monoclinic Ga3InN3As (#8); GFN1-xTB (tight binding); Debye temperature from elastic constants: 328.2 K
rhombohedral AuNaF6 (#148); vdW-DF-C09; Debye temperature from elastic constants: 246.7 K
Ti2ZnGa5 (Cmmm); DFT (PBEsol); Debye temperature from elastic constants: 445.4 K
LiAlI4 (I-4); N12 (remark: doubtful: it relaxed to a cell whose proportions differ from the given one's by over 8%); Debye temperature from elastic constants: 65.37 K
orthorhombic Ti3Se (#63); DFT (PBEsol); Debye temperature from elastic constants: 439.7 K
Sr3VAsO8 (R3m); PET-MAD-S 1.6 (machine-learned potential); Debye temperature from elastic constants: 408.9 K
tetragonal AgPdSr2 (#123); HISS; Debye temperature from elastic constants: 179.2 K
tetragonal In2SeBr4 (#139); DFT-LDA; Debye temperature from elastic constants: 146.1 K